First-principles data

According to one-shot HSE06 on r²SCAN+rVV10 orbitals and geometries, a Pca2_1 Hf₀.₅Zr₀.₅O₂ (011) slab in vacuum (8 cation layers) (polar axis c, Hf and Zr in alternate planes, with 2 × (O replaced by 2 F) on each face per 37 Å² cell) (remark: not checked against measurements) has an E(parent bulk) − E(monoclinic P21/c bulk) of 66.1 meV per cation. At the r²SCAN on r²SCAN+rVV10 geometries level, a Pca2_1 HfO₂ (001) slab in vacuum (5 cation layers) (polar axis c, bare, faces named by its polarization as cut) (remark: not checked against measurements) shows an E(parent bulk) − E(monoclinic P21/c bulk) of 61.7 meV per cation. At the r²SCAN+rVV10 level, a Pca2_1 ZrO₂ (101) slab in vacuum (8 cation layers) (polar axis c, in-plane lattice relaxed, with areas as cut, bare, faces named by its polarization as cut) (remark: not checked against measurements) shows an E(parent bulk) − E(monoclinic P21/c bulk) of 34.8 meV per cation.